## Li₃K₃P₂ (No. 166)
r2SCAN meta-GGA results
volume: 26.6 Å³ per atom

## Mn3Fe26 (R3m)
r2SCAN meta-GGA results
volume: 12.1 Å³ per atom

## Tb3CuSnS7 (P63)
r2SCAN meta-GGA results
volume: 21.4 Å³ per atom

## Ti2PdCu2 (Immm), no spin
r2SCAN meta-GGA results
volume: 14.0 Å³ per atom